DFT results

According to HSE06 hybrid DFT, Li2ThAs2 (P-3m1) has a computed widest gap near the Fermi level of 1.482 eV and a computed gap between filled and empty levels of 1.482 eV.
According to HSE06+D3(BJ), the neutral point defect Te_{Se} (site 7 of 7) in Ga7AlTeSe7 (#156) (supercell of 48 atoms) has a computed widest gap near the Fermi level of 1.427 eV and a computed gap between filled and empty levels of 1.427 eV.